Computed values

According to r2SCAN, a (110) slab of Pt₂Ni₃Al₅ intermetallic [P2/m] (slab thickness = 8.2 Å) has a mean distance to the closest neighbouring atom of 2.427 angstrom, a film thickness (nucleus to nucleus) of 7.317 angstrom and a minimum atomic pair distance r_min of 2.304 angstrom.

At the PBEsol level, a (112̄0) slab of Co₄NiAl₃ intermetallic [R3m] (slab thickness = 5.2 Å) shows a mean distance to the closest neighbouring atom of 2.350 angstrom, a film thickness (nucleus to nucleus) of 4.503 angstrom and a minimum atomic pair distance r_min of 2.289 angstrom.

At the r2SCAN level, a (110) slab of MgWRh₂ intermetallic [P4/mmm] (slab thickness = 4.0 Å) shows a mean distance to the closest neighbouring atom of 2.576 angstrom, a film thickness (nucleus to nucleus) of 2.240 angstrom and a minimum atomic pair distance r_min of 2.503 angstrom.

According to r2SCAN, a (101̄0) slab of MgRh₂ intermetallic [P6₃/mmc] (slab thickness = 4.4 Å) has a mean distance to the closest neighbouring atom of 2.580 angstrom, a film thickness (nucleus to nucleus) of 3.022 angstrom and a minimum atomic pair distance r_min of 2.394 angstrom.

At the r2SCAN level, a (100) slab of silver antimonide Ag₈Sb [I4/mmm] (slab thickness = 4.3 Å) shows a mean distance to the closest neighbouring atom of 2.794 angstrom, a film thickness (nucleus to nucleus) of 2.770 angstrom and a minimum atomic pair distance r_min of 2.753 angstrom.

According to r2SCAN, a (112̄0) slab of tantalum carbide Ta₃C₂ [R3̄m] (slab thickness = 7.8 Å) has a mean distance to the closest neighbouring atom of 2.109 angstrom, a film thickness (nucleus to nucleus) of 6.211 angstrom and a minimum atomic pair distance r_min of 2.050 angstrom.

At the r2SCAN level, a (010) slab of cadmium mercury selenide CdHg₂Se₃ [Cc] (slab thickness = 13.0 Å) shows a mean distance to the closest neighbouring atom of 2.609 angstrom, a film thickness (nucleus to nucleus) of 11.36 angstrom and a minimum atomic pair distance r_min of 2.587 angstrom.

At the r2SCAN level, a (100) slab of BaZn₂Bi₂ intermetallic [I4/mmm] (slab thickness = 7.5 Å) shows a mean distance to the closest neighbouring atom of 2.878 angstrom, a film thickness (nucleus to nucleus) of 4.991 angstrom and a minimum atomic pair distance r_min of 2.453 angstrom.

At the r2SCAN level, a (112̄0) slab of ZnSn₂Bi intermetallic [R3m] (slab thickness = 6.5 Å) shows a mean distance to the closest neighbouring atom of 2.820 angstrom, a film thickness (nucleus to nucleus) of 5.185 angstrom and a minimum atomic pair distance r_min of 2.702 angstrom.

According to r2SCAN, a (100) slab of strontium palladium nickel antimonide SrPdNiSb₂ [P4/nmm] (slab thickness = 6.8 Å) has a mean distance to the closest neighbouring atom of 2.712 angstrom, a film thickness (nucleus to nucleus) of 5.167 angstrom and a minimum atomic pair distance r_min of 2.435 angstrom.

According to HSE06, a (010) slab of ordered AgTe₀.₅S₁.₅ [Cc] (slab thickness = 11.4 Å) has a mean distance to the closest neighbouring atom of 2.419 angstrom, a film thickness (nucleus to nucleus) of 10.55 angstrom and a minimum atomic pair distance r_min of 2.342 angstrom.

According to r2SCAN, a (110) slab of LaYAuZn intermetallic [P4mm] (slab thickness = 10.2 Å) has a mean distance to the closest neighbouring atom of 2.997 angstrom, a film thickness (nucleus to nucleus) of 7.849 angstrom and a minimum atomic pair distance r_min of 2.888 angstrom.

At the r2SCAN level, a (100) slab of Ge₂La₂NSc₂ [I4/mmm] (slab thickness = 8.7 Å) shows a mean distance to the closest neighbouring atom of 2.508 angstrom, a film thickness (nucleus to nucleus) of 6.852 angstrom and a minimum atomic pair distance r_min of 2.153 angstrom.

According to HSE06+D3, an atomically thin sheet of BiGaSb₂Te₆ [Cm] (1-layer slab) has a mean distance to the closest neighbouring atom of 2.817 angstrom, a thickness between the outermost atoms of 7.902 angstrom, a lattice parameter along the a axis of 4.267 angstrom and a cell parameter along the b axis of 7.189 angstrom.

According to r2SCAN, a (101̄0) slab of ordered CaMg₁.₅Zn₀.₅ [P6₃/mmc] (slab thickness = 10.6 Å) has a mean distance to the closest neighbouring atom of 3.078 angstrom, a film thickness (nucleus to nucleus) of 8.933 angstrom and a minimum atomic pair distance r_min of 2.908 angstrom.

At the r2SCAN level, a (010) slab of strontium cadmium phosphide Sr₃Cd₂P₄ [C2/m] (slab thickness = 4.3 Å) shows a mean distance to the closest neighbouring atom of 2.582 angstrom, a film thickness (nucleus to nucleus) of 2.326 angstrom and a minimum atomic pair distance r_min of 2.142 angstrom.

At the r2SCAN level, a (112̄0) slab of strontium gold nitride Sr₂AuN [R3m] (slab thickness = 7.6 Å) shows a mean distance to the closest neighbouring atom of 2.493 angstrom, a film thickness (nucleus to nucleus) of 5.943 angstrom and a minimum atomic pair distance r_min of 2.347 angstrom.

According to PBEsol, a (100) slab of barium titanium rhodium phosphide BaTiRhP₂ [I4̄m2] (slab thickness = 3.9 Å) has a mean distance to the closest neighbouring atom of 2.486 angstrom, a film thickness (nucleus to nucleus) of 4.710 angstrom and a minimum atomic pair distance r_min of 2.311 angstrom.

According to r2SCAN, a (010) slab of InSTe [P2₁/c] (slab thickness = 10.4 Å) has a mean distance to the closest neighbouring atom of 2.609 angstrom, a film thickness (nucleus to nucleus) of 8.629 angstrom and a minimum atomic pair distance r_min of 2.464 angstrom.

At the PBEsol level, a (100) slab of scandium telluride Sc₂Te [C2/m] (slab thickness = 22.5 Å) shows a mean distance to the closest neighbouring atom of 2.923 angstrom, a film thickness (nucleus to nucleus) of 20.27 angstrom and a minimum atomic pair distance r_min of 2.863 angstrom.

According to r2SCAN, a (101̄1) slab of lanthanum copper aluminum silicide La₂CuAl₆Si₄ [R3̄m] (slab thickness = 10.8 Å) has a mean distance to the closest neighbouring atom of 2.552 angstrom, a film thickness (nucleus to nucleus) of 9.954 angstrom and a minimum atomic pair distance r_min of 2.392 angstrom.

At the r2SCAN level, the (010) surface of Ba3Ag2Sn2 [C2/m] (4.9 Å film) shows a mean distance to the closest neighbouring atom of 2.960 angstrom, a film thickness (nucleus to nucleus) of 3.257 angstrom and a minimum atomic pair distance r_min of 2.712 angstrom.

According to PBEsol, a (100)-oriented film of MoRu₂Ni intermetallic (thickness ≈ 8 Å, indexed as {11-20} in the underlying hexagonal cell, Cu substituted for the outermost Ni) has a mean distance to the closest neighbouring atom of 2.555 angstrom, a thickness between the outermost atoms of 6.712 angstrom and a nearest-neighbor distance between a substituted site and the rest of the film of 2.538 angstrom.

According to r2SCAN, the (11-20) surface of LuScO2 [R-3m] (8.6 Å film) has a mean distance to the closest neighbouring atom of 2.052 angstrom, a film thickness (nucleus to nucleus) of 6.798 angstrom and a minimum atomic pair distance r_min of 1.977 angstrom.